Calculations on the (11-20) facet of Zr4C3P (space group R-3m) (5.1 Å thick film) with r2SCAN meta-GGA yield a work function Φ of 3.64 eV.
Calculations on the (10-10) facet of Ga3In2NiY3 (space group P-62m) (18.4 Å thick film) with r²SCAN+rVV10 yield a work function Φ of 3.66 eV.
With GGA-PBEsol, we obtain for the (110) facet of MnCrVTi (space group P4mm) (4.1 Å thick film) a work function Φ of 4.34 eV.
With GGA-PBEsol, we obtain for the (010) surface of Cu6Zn5Al (space group Cmmm) (12.6 Å film) a work function Φ of 4.83 eV.